## hexagonal lanthanum(III) oxide, strontium-nitrogen pair (Sr_La–N_O), charge +3, spin 1/2, on the O site with 4 La at a mean 2.39 Å, about C1 symmetry, nucleus: La with 6 O at 2.34 to 2.64 Å and 1 N at 3.29 Å, 3.29 Å from the atom with the most spin
PBEsol on HSE06 geometries results
remark: the isotropic part lacks core polarization
¹³⁹La isotropic hyperfine coupling constant: 10.7 MHz
anisotropic ¹³⁹La hyperfine coupling constant b (A∥ = a + 2b): 2.09 MHz